When an AbC BcA-stacked parallel bilayer of ZnCl2 with the CdI2 layer structure (atomic planes listed from the bottom, A/B/C for anions and a/b/c for cations) is calculated with optB86b-vdW (remark: not checked against measurements), the ΔE relative to AbC AbC stacking is 1.12 meV per unit cell, the vertical distance between the nearest atomic planes of adjacent layers is 3.094 angstrom, the interlayer shear mode (SM) frequency for rigid layers is 16.7 cm-1 and the layer-breathing mode (LBM) frequency for rigid layers is 36.8 cm-1.